DFT-r2SCAN gives a (010) film of BaSi2 (about 8 Å thick, with Ca for the outermost Ba) a D(E) averaged from about 0.2 eV below to about 0.2 eV above E_F of 0.358 states/eV per atom.